DFT results

Within r2SCAN+rVV10//rev-vdW-DF2, MoF6(ads) → MoF5(ads) + F(ads) on the Mo(110) surface (remark: this method puts whole depositions too far uphill; an adsorbed state has a lower form, perhaps behind a barrier) is found to have a reaction energy with each species adsorbed separately of -1.93 eV.
W_i migration in TiTaN2 (space group I41/amd, #141) (ordered phase of the alloy) was studied in PBEsol on r2SCAN geometries (remark: not checked against measurements), where its migration energy along [100] equals 1.30 eV, its migration barrier in all three dimensions equals 1.30 eV and its dissolution energy of W at the rate-limiting saddle point (reference: bulk tungsten) equals 11.14 eV.
N(CH3)2 on the Al-terminated (100) surface of RuAl was studied in optB88-vdW//rev-vdW-DF2 (remark: the same calculation in rev-vdW-DF2 missed its lab check), where its formation energy w.r.t. CH4(g) + NH3(g) + H2(g) equals 0.73 eV.
Within DFT (r2SCAN), an O atom (neighbours Zn at 1.93 Å (which has 4 O), Zn at 2.00 Å (4 O), Zn at 2.07 Å (3 O), In at 2.10 Å (5 O); 2.45 Å from the defect) at an O vacancy holding one H (charge +1; as H on metal; the missing O was bonded to 3 In and 1 Zn; nearest metals Zn at 2.0 Å, In at 2.1 Å, In at 2.2 Å, In at 2.7 Å and Zn at 2.8 Å) in amorphous In-Zn oxide (In:Zn = 1:3) (remark: not checked against measurements; a learned potential made the glass; without the cell's charged background, about 0.2 eV higher per unit of positive charge; with the core hole its sign may differ) is found to have an initial-state chemical shift of the O 1s binding energy from its mean in the defect-free film of 0.48 eV and an initial-state chemical shift of the O 1s XPS binding energy from the same atom's defect-free value of 0.32 eV.